Calculated properties

When SnB2O3Br2 in P31m is calculated with r2SCAN+rVV10, the wavenumber of the lowest-lying optical phonon at the Brillouin zone centre (negative if imaginary) is -110.7 1/cm.
When CaGa2SiN4 in I-42m is calculated with DFT-r2SCAN, the wavenumber of the lowest-lying optical phonon at the Brillouin zone centre (negative if imaginary) is 197.2 1/cm, the average κL at 300 K is 23.31 W m-1 K-1, the κL perpendicular to c at 300 K is 24.70 W m-1 K-1, the κph ∥ c at 300 K is 20.52 W m-1 K-1 and the average lattice thermal conductivity of the isotopically pure crystal at 300 K is 23.73 W m-1 K-1.
When GaAl3BAs5 in R3m (under biaxial strain of -2.25% in the (0001) plane) is calculated with DFT-HSE06, the wavenumber of the lowest-lying optical phonon at the Brillouin zone centre (negative if imaginary) is 51.08 1/cm.
We ran DFT-HSE06 on InPd2Cu in Fm-3m and found that its wavenumber of the lowest-lying optical phonon at the Brillouin zone centre (negative if imaginary) is 126.0 1/cm.
We ran DFT-PBEsol on KVCl6 in R-3 (on the lattice of RbVCl6) and found that its wavenumber of the lowest-lying optical phonon at the Brillouin zone centre (negative if imaginary) is 36.23 1/cm.
When ordered Hf0.75Zr0.25S2 in C2/m is calculated with DFT-r2SCAN, the wavenumber of the lowest-lying optical phonon at the Brillouin zone centre (negative if imaginary) is 55.19 1/cm, the average κL at 300 K is 3.643 W m-1 K-1 and the average lattice thermal conductivity of the isotopically pure crystal at 300 K is 3.657 W m-1 K-1.
We ran DFT-PBEsol on ordered Sr0.2Ca0.8O in C2/m (under biaxial strain of +1.6% in the (001) plane) and found that its wavenumber of the lowest-lying optical phonon at the Brillouin zone centre (negative if imaginary) is 126.0 1/cm, its mean clamped-ion dielectric constant is 3.857 and its orientationally averaged refractive index in the long-wavelength limit is 1.964.
We ran HISS on BiSb in R3m and found that its wavenumber of the lowest-lying optical phonon at the Brillouin zone centre (negative if imaginary) is 118.4 1/cm.
When H-phase Ti2AlN (uniaxial [1-100] strain of -1%) is calculated with MACE-MPA-0 (machine-learned potential), the wavenumber of the lowest-lying optical phonon at the Brillouin zone centre (negative if imaginary) is 102.2 1/cm.
When La6LuScO2 in Fm-3m (under biaxial strain of +0.5% in the (001) plane) is calculated with MACE-MPA-0 (machine-learned potential), the wavenumber of the lowest-lying optical phonon at the Brillouin zone centre (negative if imaginary) is -26.29 1/cm.
We ran PET-OMat-S (machine-learned potential) on stannite BeCu2SnSe4 and found that its wavenumber of the lowest-lying optical phonon at the Brillouin zone centre (negative if imaginary) is 64.87 1/cm.
When Ca2ZnNi2 in Immm is calculated with PET-OMat-S (machine-learned potential), the wavenumber of the lowest-lying optical phonon at the Brillouin zone centre (negative if imaginary) is 116.6 1/cm.